DFT results

## R8 Ge (R-3, No. 148)
Tersoff (force field) results
relative total energy (P43212 phase taken as zero): -97.57 meV per atom

## SiO2 (I41/amd)
PBEsol results
relative total energy (P43212 phase taken as zero): 120.6 meV per atom